First-principles data

| crystal | system | method | remark | result |
|---|---|---|---|---|
| amorphous In-Ga mixed oxide with a molar In-to-Ga ratio of 1:1 | In atom (bonded to 5 O and 1 H; to 6 O without the defect; 2.24 Å from the defect) at an O vacancy holding one H (charge -1; as H on metal; the missing O was bonded to 2 In and 1 Ga; nearest metals Ga at 1.9 Å, In at 2.3 Å, In at 2.5 Å, In at 3.6 Å and Ga at 3.7 Å) | r2SCAN | such values missed their lab check, which had only other elements; a learned potential made the glass; it may ionize in a larger cell; metals trap two of the electrons, and in HSE06 such forms are almost never as stable as charge +1 | ¹¹⁵In quadrupolar coupling constant C_Q -353 MHz; electric-field-gradient (EFG) asymmetry η 0.67 |
| amorphous In-Zn mixed oxide with a molar In-to-Zn ratio of 5:1 | In atom (bonded to 5 O at 2.06 to 2.29 Å), defect-free quenched configuration #4 | r2SCAN | such values missed their lab check, which had only other elements; a learned potential made the glass | ¹¹⁵In quadrupolar coupling constant C_Q -204 MHz; electric-field-gradient (EFG) asymmetry η 0.61 |
| amorphous In-Ga mixed oxide with a molar In-to-Ga ratio of 3:1 | In atom (bonded to 6 O at 2.10 to 2.46 Å), defect-free quenched configuration #5 | HSE06 on r2SCAN geometries | such values missed their lab check, which had only other elements; a learned potential made the glass; the sign means little, as η is near 1 | ¹¹⁵In quadrupolar coupling constant C_Q 209 MHz |
| amorphous In-Zn oxide (In:Zn = 2:1) | In atom (bonded to 5 O; to 6 O without the defect; 2.34 Å from the defect) at an O vacancy holding two H (charge +2; as one H on metal and a hydroxyl; the missing O was bonded to 4 In; nearest metals In at 2.1 Å, In at 2.3 Å, In at 2.3 Å, In at 2.7 Å and Zn at 3.7 Å) | LAK on r2SCAN geometries | such values missed their lab check, which had only other elements; a learned potential made the glass | ¹¹⁵In quadrupolar coupling constant C_Q -146 MHz |
| amorphous In-Ga mixed oxide with a molar In-to-Ga ratio of 2:1 | In atom (bonded to 6 O; to 5 O without the defect; 2.70 Å from the defect) at interstitial H (charge +1; as a hydroxyl; nearest metals Ga at 2.4 Å, In at 2.6 Å, Ga at 2.7 Å, In at 2.7 Å and Ga at 2.8 Å) | r2SCAN | such values missed their lab check, which had only other elements; a learned potential made the glass | ¹¹⁵In quadrupolar coupling constant C_Q 301 MHz; electric-field-gradient (EFG) asymmetry η 0.60 |
| amorphous In-Ga-Zn oxide (In:Ga:Zn = 5:1:3) | In atom (bonded to 6 O; 3.91 Å from the defect) at an O vacancy holding one H (charge -1; as H on metal; the missing O was bonded to 2 In and 2 Zn; nearest metals In at 1.7 Å, In at 2.0 Å, Zn at 2.3 Å, Zn at 2.9 Å and Ga at 3.6 Å) | LAK on r2SCAN geometries | such values missed their lab check, which had only other elements; a learned potential made the glass; it may ionize in a larger cell; metals trap two of the electrons, and in HSE06 such forms are almost never as stable as charge +1 | ¹¹⁵In quadrupolar coupling constant C_Q -206 MHz |
| amorphous In-Ga mixed oxide with a molar In-to-Ga ratio of 1:2 | In atom (bonded to 6 O; 3.79 Å from the defect) at interstitial H (charge -1; as H on metal; nearest metals In at 1.9 Å, In at 2.0 Å, Ga at 3.2 Å, Ga at 3.2 Å and In at 3.5 Å) | HSE06 on r2SCAN geometries | such values missed their lab check, which had only other elements; a learned potential made the glass; usually not the lowest form at this charge; includes a lasting rearrangement of the glass | ¹¹⁵In quadrupolar coupling constant C_Q -256 MHz |
| amorphous In-Zn mixed oxide with a molar In-to-Zn ratio of 1:1 | In atom (bonded to 6 O; 3.89 Å from the defect) at an O vacancy with one H 2.0 Å away (charge -1; as H on metal; the missing O was bonded to 1 In and 3 Zn; the metals nearest to the vacant site are In at 1.6 Å, Zn at 1.9 Å, Zn at 2.1 Å, Zn at 2.6 Å and Zn at 3.3 Å) | HSE06 on r2SCAN geometries | such values missed their lab check, which had only other elements; a learned potential made the glass; it may ionize in a larger cell; metals trap two of the electrons, and in HSE06 such forms are almost never as stable as charge +1 | ¹¹⁵In quadrupolar coupling constant C_Q 94 MHz |
| In2O3 in the amorphous phase | In atom (bonded to 5 O; 3.37 Å from the defect) at an O vacancy holding one H (charge +1; as H on metal; the missing O was bonded to 4 In; nearest metals In at 1.9 Å, In at 2.2 Å, In at 2.2 Å, In at 2.7 Å and In at 3.4 Å) | HSE06 on r2SCAN geometries | such values missed their lab check, which had only other elements; a learned potential made the glass | ¹¹⁵In quadrupolar coupling constant C_Q 345 MHz |
| amorphous In-Ga-Zn oxide (In:Ga:Zn = 3:2:1) | In atom (neighbours O at 2.05, 2.11, 2.11, 2.13 and 2.28 Å; nearest metal Ga at 2.84 Å; 2.27 Å from the defect) at an O vacancy (charge +2; the missing O was bonded to 1 In, 2 Ga and 1 Zn; nearest metals In at 2.3 Å, Ga at 2.3 Å, Ga at 2.4 Å, Zn at 2.9 Å and Ga at 3.0 Å) | r2SCAN | such values missed their lab check, which had only other elements; a learned potential made the glass | ¹¹⁵In quadrupolar coupling constant C_Q 285 MHz; electric-field-gradient (EFG) asymmetry η 0.36 |
| amorphous In-Ga-Zn oxide (In:Ga:Zn = 3:1:1) | In atom (bonded to 6 O; 2.32 Å from the defect) at an O vacancy holding one H (charge +1; as H on metal; the missing O was bonded to 3 In; nearest metals In at 2.0 Å, In at 2.1 Å, In at 2.3 Å, Zn at 2.8 Å and Ga at 3.3 Å) | HSE06 on r2SCAN geometries | such values missed their lab check, which had only other elements; a learned potential made the glass; includes a lasting rearrangement of the glass | ¹¹⁵In quadrupolar coupling constant C_Q -216 MHz |
| amorphous In-Ga-Zn oxide (In:Ga:Zn = 2:1:3) | In atom (bonded to 5 O; 3.60 Å from the defect) at an O vacancy holding one H (charge +1; as H on metal; the missing O was bonded to 1 Ga and 2 Zn; nearest metals Ga at 1.8 Å, Zn at 1.9 Å, Zn at 2.1 Å, Zn at 2.9 Å and Ga at 3.3 Å) | r2SCAN | such values missed their lab check, which had only other elements; a learned potential made the glass | ¹¹⁵In quadrupolar coupling constant C_Q -222 MHz; electric-field-gradient (EFG) asymmetry η 0.70 |
| amorphous In-Zn mixed oxide with a molar In-to-Zn ratio of 1:2 | In atom (bonded to 6 O at 2.10 to 2.33 Å), defect-free quenched configuration #7 | r2SCAN | such values missed their lab check, which had only other elements; a learned potential made the glass | ¹¹⁵In quadrupolar coupling constant C_Q 237 MHz; electric-field-gradient (EFG) asymmetry η 0.48 |
| amorphous indium gallium zinc oxide with an atomic ratio of In:Ga:Zn = 4:1:1 | In atom (bonded to 5 O; 2.48 Å from the defect) at interstitial H (charge -1; as a hydroxyl; nearest metals In at 2.5 Å, In at 2.5 Å, Zn at 2.5 Å, In at 2.8 Å and In at 3.0 Å) | r2SCAN | such values missed their lab check, which had only other elements; a learned potential made the glass; metals trap two of the electrons, and in HSE06 such forms are almost never as stable as charge +1; includes a lasting rearrangement of the glass; the sign means little, as η is near 1 | ¹¹⁵In quadrupolar coupling constant C_Q 209 MHz; electric-field-gradient (EFG) asymmetry η 0.96 |
| amorphous In-Ga-Zn oxide (In:Ga:Zn = 1:2:1) | In atom (bonded to 5 O at 2.07 to 2.19 Å), defect-free, quenched sample 7 | HSE06 on r2SCAN geometries | such values missed their lab check, which had only other elements; a learned potential made the glass; the sign means little, as η is near 1 | ¹¹⁵In quadrupolar coupling constant C_Q -277 MHz |
| amorphous In-Ga-Zn oxide (In:Ga:Zn = 2:1:2) | In atom (bonded to 5 O; to 4 O without the defect; 2.92 Å from the defect) at interstitial H (charge -1; as a hydroxyl; nearest metals Ga at 2.3 Å, Zn at 2.4 Å, In at 2.9 Å, Zn at 3.1 Å and In at 3.3 Å) | LAK on r2SCAN geometries | such values missed their lab check, which had only other elements; a learned potential made the glass; the structure isn't a minimum in HSE06; metals trap two of the electrons, and in HSE06 such forms are almost never as stable as charge +1; includes a lasting rearrangement of the glass; the sign means little, as η is near 1 | ¹¹⁵In quadrupolar coupling constant C_Q -289 MHz |